Simulation summary

## AlRhSr$_{2}$ [R3m, #160]
DFT-HSE06 results
E$_{f}$: -0.5 eV per atom

## Al$_{3}$Co$_{2}$ [P$\bar{3}$m1, #164]
DFT-PBEsol results
E$_{f}$: -0.5 eV per atom

## AsLa$_{2}$ [I4/mmm, #139]
MACE-MPA-0 (machine-learned potential) results
E$_{f}$: -1.0 eV per atom

## silver dithionate [C2/m, #12]
SevenNet-l3i5 (machine-learned potential) results
remark: doubtful: it includes the strain energy of another functional's geometry
E$_{f}$: -0.8 eV per atom

## BaCaMn$_{4}$Sb$_{4}$ [Pm, #6]
PET-OMat-S (machine-learned potential) results
remark: doubtful: it relaxed to a cell whose proportions differ from the given one's by over 8%
E$_{f}$: -0.3 eV per atom

## AlCl2Ge8H19N2 [P21]
rVV10 results
E$_{f}$: -0.1 eV per atom

## GePb$_{11}$ [P31m, #157]
revTPSS results
remark: doubtful: it includes the strain energy of another functional's geometry
E$_{f}$: 0.4 eV per atom

## F$_{4}$MgPb [Cmcm, #63]
PET-MAD-S 1.6 (machine-learned potential) results
E$_{f}$: -3.2 eV per atom